First-principles data

Hf2Ti2CN3 in Pmm2, no. 25 was studied in r2SCAN, where its calculated energy gap equals 0.00 eV.